First-principles data

According to r2SCAN+rVV10, the SnTl2Se2(0001) surface [R-3m] has an IP of 3.53 eV.

According to r2SCAN meta-GGA, the InLaO3(01-12) surface [R-3] has an IP of 4.70 eV.

According to r2SCAN+rVV10, the Bi2Ge3Te6(0001) surface [R-3m] has an IP of 5.05 eV.

According to r2SCAN meta-GGA, the (110) surface of MgGa2GeN4 [Cmc21] has an IP of 5.13 eV.

According to r2SCAN meta-GGA, the BiLaO2Te(110) surface [Cmcm] has an IP of 4.75 eV.

At the r2SCAN+rVV10 level, the Sn4S5(110) surface [I4/m] shows an IP of 4.98 eV.

At the r2SCAN meta-GGA level, the ZnS(111) surface [Pa-3] shows an IP of 6.57 eV. Measurements on ZnS (phase not stated) find an ionisation energy of 7.5 eV.

At the r2SCAN meta-GGA level, the (10-12) surface of MgAs2O6 [P-31m] shows an IP of 7.72 eV.

At the r2SCAN+rVV10 level, the Mg3As2(101) surface [P4_2/nmc] shows an IP of 4.34 eV.

According to r2SCAN+rVV10, the SrSbO2I(010) surface [Cmcm] has an IP of 6.22 eV.

According to r2SCAN meta-GGA, the (110) surface of YBiO2Se [Cmcm] has an IP of 4.91 eV.

At the r2SCAN+U level, the Ta7Cu3O19(100) surface [C2] shows an IP of 6.32 eV.

At the r2SCAN meta-GGA level, the (121) surface of PdPtS2 [P42/m] shows an IP of 5.57 eV.

At the r2SCAN meta-GGA level, the Ca3SbBO3(11-28) surface [P6_3/mmc] shows an IP of 3.67 eV.

According to r2SCAN+rVV10, the (11-20) surface of AgNO3 [R3c] has an IP of 6.84 eV.

At the r2SCAN meta-GGA level, the (001) surface of Na3YBr6 [P21/c] shows an IP of 6.99 eV.

At the r2SCAN meta-GGA level, the SnZnNaSb(110) surface [P2_12_12_1] shows an IP of 3.94 eV.

At the r2SCAN meta-GGA level, the BaSbO3(101) surface [I4/m] shows an IP of 3.82 eV.

At the r2SCAN+rVV10 level, the (1-12) surface of Tb4FeCr3O12 [P-1] (remark: 4f levels left out) shows an IP of 5.17 eV.

At the r2SCAN meta-GGA level, the Lu2Li3RbO5(130) surface [Cmcm] shows an IP of 4.14 eV.

At the r2SCAN meta-GGA level, the Zn2TeS(210) surface [Pna2_1] shows an IP of 5.90 eV.

According to r2SCAN meta-GGA, the WAl2O6(11-20) surface [P6/mcc] has an IP of 6.75 eV.

At the r2SCAN+rVV10 level, the half-Heusler BiCoHf(110) surface (nonmagnetic calculation) shows an IP of 4.18 eV.

According to r2SCAN meta-GGA, a (100) slab of titanite (TiCaSiO5) [C2/c] has an IP of 6.90 eV.